Formula; Symmetry; System; Theory; Remark; Mean electron mass [m_e]
Pb3Si3N8; R3, rhombohedral; -; GGA-PBE; doubtful: the gap is so narrow that the bands may be inverted; 0.14
Ba2TiSnO6; Pmm2; -0.8% uniaxial strain along [001]; GGA-PBEsol; -; 0.35
hafnium titanium oxide Hf3TiO8; I-42m, tetragonal; -; PW91; -; 3.03
In2SeS; R3m, rhombohedral; -; r²SCAN+D3(BJ); -; 0.15
barium strontium hafnium oxide BaSrHf2O6; P4/mmm, tetragonal; uniaxial ε_[110] = +2%, ε⊥ = 0; GLLB-SC; -; 0.56
As2SeS2; -; atomically thin sheet; RPBE; -; 1.16
HfZrO4; Pc; +2.25% biaxial strain in the (010) plane; GGA-PBE; -; 2.00
ZrSiO4; P2_1, monoclinic; in the ZrTiO4 lattice; PW91; -; 1.45
hafnium zirconium sulfide HfZr3S8; P-43m, cubic; -; AM05; -; 0.38
cubic perovskite SrHfO3; -; at 6 GPa; BLYP; -; 0.49
In3GaSe3S; P3m1, trigonal; -; PBE+rVV10L; -; 0.08
HfGeO4; I4_1md, tetragonal; -; GGA-PBEsol; -; 0.32
rock-salt SrTe; Fm-3m; -1.5% biaxial strain in the (001) plane; SCAN; doubtful; 0.35
HfGe2SiO8; Pmmm; +0.5% uniaxial strain along [001]; GGA-PBEsol; -; 0.34
CsInOS; Pmm2, orthorhombic; -; TPSS; -; 0.32
Ge2Y2Te5; P-3m1, trigonal; uniaxial ε_[1-100] = -1.5%, ε⊥ = 0; GLLB-SC; -; 0.45